SnBa₃S (Pnma) was studied in r2SCAN+rVV10, where its formation energy from the elements equals -1.4 eV atom⁻¹.

Within HSE, K₂SiO₃ (Cmcm) is found to have a calculated energy gap of 5.7 eV.